Calculated properties

| formula | space group | functional | density [g/cm³] | mean distance to the nearest neighbour [Å] | lattice constant a [Å] | lattice constant b [Å] | lattice constant c [Å] | mean distance from the Te site to its 4 nearest neighbours [Å] |
|---|---|---|---|---|---|---|---|---|
| Sc<sub>2</sub>Te<sub>2</sub>Se | No. 71 | DFT (r2SCAN) | 4.992 | 2.796 | 3.946 | 5.866 | 12.19 | 2.920 |